Calculated properties

Compound  System  Method  Average AIM (Bader) charge of O [e]
monoclinic P21/c HfO2 co-doped with Y (6.25%) and Ta (6.25%) on the cation sublattice  Hf28Y2Ta2O64 SQS supercell, one configuration, matched to the polar phase's (001) plane at 0% biaxial strain, own lowest-energy orientation  r2SCAN+rVV10  -1.35